First-principles data

HfAuIn(110) surface (I4/mmm, #139), slab thickness = 7.2 Å
functional: HSE06 hybrid DFT
WF: 4.3 eV

Y2Cu2Ga(100) surface (Cmmm, #65), slab thickness = 8.1 Å
functional: r2SCAN meta-GGA
WF: 3.5 eV

Sr2AgGa(110) surface (P4/mmm, #123), slab thickness = 10.8 Å
functional: AM05
WF: 1.7 eV

WRh5(010) surface (Amm2, #38), slab thickness = 6.8 Å
functional: GGA-PBEsol
WF: 4.6 eV

ordered In0.6Ga0.4As0.6Sb0.4(100) surface (Imm2, #44), slab thickness = 6.5 Å
functional: GGA-PBEsol
remark: doubtful
WF: 4.6 eV

Sc2TiZn3(110) surface (P4/mmm, #123), slab thickness = 9.1 Å
functional: vdW-DF-cx
WF: 4.0 eV

TiWNi2Si2(010) surface (P21/m, #11), slab thickness = 5.4 Å
functional: r2SCAN meta-GGA
WF: 4.8 eV

NbCoNiAl(110) surface (F-43m, #216), slab thickness = 8.3 Å
functional: r2SCAN meta-GGA
WF: 4.4 eV

Zr2MoB6(10-10) surface (P6/mmm, #191), slab thickness = 4.6 Å
functional: HSE06 hybrid DFT
remark: doubtful
WF: 4.1 eV

MgCoGe(100) surface (P4/nmm, #129), slab thickness = 5.8 Å
functional: r2SCAN+rVV10
WF: 4.3 eV

W2MoCrN4(11-20) surface (P-6m2, #187), slab thickness = 5.6 Å
functional: r2SCAN meta-GGA
WF: 4.3 eV

Ti2NbPd(110) surface (P4/mmm, #123), slab thickness = 11.2 Å
functional: optB86b-vdW
WF: 4.3 eV

TiNb3CN3(11-20) surface (R3m, #160), slab thickness = 7.7 Å
functional: mTASK
WF: 2.4 eV

Ni2AgSn4(10-11) surface (R-3m, #166), slab thickness = 10.9 Å
functional: r2SCAN+rVV10
WF: 4.5 eV

ordered InP0.5Sb0.5(010) surface (P21/m, #11), slab thickness = 8.3 Å
functional: GGA-PBEsol
remark: doubtful
WF: 4.4 eV

Au3CuIn2Sn6(10-10) surface (P-3m1, #164), slab thickness = 7.6 Å
functional: r2SCAN meta-GGA
WF: 4.2 eV